Simulation summary

At the DFT-LDA level, the (100) surface of YIrSi3 in I4mm (4.2 Å film) shows a work function Φ of 4.64 eV.